substrate-free ZrO2 film 8 cation layers thick, cut parallel to the (010) plane of the monoclinic P21/c crystal, clean slab
functional: r2SCAN+rVV10
remark: not checked against measurements
diagonal component of the surface stress tensor along the 5.13 Å cell edge (tension positive): 0.95 N/m
surface stress f_⊥ (perpendicular to the 5.13 Å cell edge, positive for tension): 4.47 N/m
shear surface stress along the 5.13 Å cell edge (absolute value): 0.48 N/m